{"compound": "Ag3NbS3Se", "space_group": "R3m", "method": "r2SCAN+SOC", "volume [Å³/atom]": 28.1}
{"compound": "InGeSb", "space_group": "Cm", "method": "BEEF-vdW", "formation energy [eV/atom]": 0.19}
{"compound": "In4HgSeTe2", "space_group": "P2/m", "system": "under 4 GPa", "method": "r2SCAN", "lowest optical phonon at the zone centre (negative if imaginary) [cm⁻¹]": 32.10}
{"compound": "ordered Y2Hf0.5Zr0.5Zn3", "space_group": "C2/m", "method": "PBEsol", "density of states within about 0.4 eV of the Fermi level [states/eV per atom]": 0.907}